Calculated properties

Calculations on SiH₂I₂ on hydroxylated monoclinic ZrO₂(1̄11) with 4.5 bridging OH per nm² (undissociated, 0.75 molecules/nm²) with ωB97M-V//r2SCAN+rVV10 (remark: not checked against measurements; at best metastable, as a reacted form is lower in r2SCAN+rVV10; a bond of the surface opens) yield an adsorption energy, negative when adsorption is favourable of -2.08 eV. With PBEsol on rescaled r2SCAN geometries (VASP), we obtain for Sb substituting for P at the (110) antiphase boundary in cubic gallium phosphide (F4̄3m) (laterally shifted from the ideal geometry, q = 0, referenced to the corresponding bulk site) (remark: not checked against measurements; the reference site may not be converged) a site energy at 1.0 Å from the fault center with 1 P and 3 Ga neighbors of -0.157 eV and a site energy at 2.9 Å from the fault center with 4 Ga neighbors of 0.092 eV. Calculations on an O atom (of a hydroxyl; neighbours In at 2.14 Å (which has 6 O), In at 2.34 Å (6 O), In at 2.43 Å (5 O); H at 0.969 Å; 0.97 Å from the defect) at interstitial H (charge +1; as a hydroxyl; nearest metals In at 2.5 Å, In at 2.8 Å, In at 2.9 Å, In at 3.1 Å and In at 3.1 Å) in amorphous 3:1:1 indium-gallium-zinc oxide with r2SCAN ΔSCF (remark: a learned potential made the glass; without the cell's charged background, about 0.2 eV higher per unit of positive charge) yield an O 1s core-level binding energy shift relative to the O average in the defect-free film of 1.93 eV. Calculations on an O atom (neighbours Ga at 1.81 Å (which has 4 O), Zn at 1.90 Å (4 O), Zn at 1.95 Å (3 O); 2.83 Å from the defect) at an O vacancy (charge +1; the missing O was bonded to 1 Ga and 3 Zn; nearest metals Zn at 1.4 Å, Zn at 2.1 Å, Zn at 2.2 Å, Ga at 2.3 Å and Zn at 3.4 Å) in amorphous Ga-Zn-O with Ga:Zn = 1:5 with LAK on r2SCAN geometries (remark: not checked against measurements; a learned potential made the glass; this form is never the stable one in HSE06) yield a ¹⁷O isotropic hyperfine coupling constant of -38.9 MHz, a principal value of A(¹⁷O) with the smallest magnitude of -30.8 MHz, a ¹⁷O hyperfine coupling Ayy (intermediate-magnitude principal value) of -30.9 MHz and an oxygen-17 principal hyperfine parameter A of largest magnitude of -55.1 MHz. With PBEsol, we obtain for wurtzite Al₀.₆₇Sc₀.₃₃N doped with 16.7% B on the cation sites ((0001) growth plane, +3% biaxial strain, disorder represented by a single quasi-random Al₂₄Sc₁₆B₈N₄₈ supercell) (remark: the same calculation in r2SCAN+rVV10 missed its lab check) an ε∞ perpendicular to c of 5.82 and a high-frequency dielectric constant parallel to the c axis of 6.13. With HSE06, we obtain for chlorine substituting for oxygen in amorphous indium gallium oxide with In:Ga = 1:1 (O site with bonds to Ga (1.84, 1.86 Å) and In (2.08 Å) before defect formation, εF at the CBM, μ = ½E(Cl₂) and ½E(O₂)) (remark: a learned potential made the glass; not checked against measurements; one site in one model; the ion has left its site, so it's more like an interstitial near a neutral vacancy) a defect formation energy E^f[X^q] for q = -1 of 4.07 eV. Calculations on the reaction Mo(CO)6 → Mo(CO)5* + CO* at a full inhibitor layer of aniline (bound by aniline → C6H6N* + ½ H2; 2.6 per nm²) on clean Mo(110) surface (1.54 nm² supercell) with r2SCAN+rVV10 (remark: not checked against measurements) yield a transition-state energy relative to the separated reactants of 0.83 eV, an activation energy from the adsorbed state of 1.36 eV, a ΔETS, inhibited minus uninhibited surface, each at its best site of 6.14 eV and a reaction energy from the separated reactants to the adsorbed products of -0.76 eV. Calculations on a Zn atom (bonded to 5 O at 1.98 to 2.21 Å) in amorphous 2:1:3 indium-gallium-zinc oxide (quenched sample no. 2, free of defects) with HSE06 on r2SCAN geometries (remark: such values missed their lab check; a learned potential made the glass) yield a ⁶⁷Zn quadrupolar coupling constant C_Q of 13.3 MHz.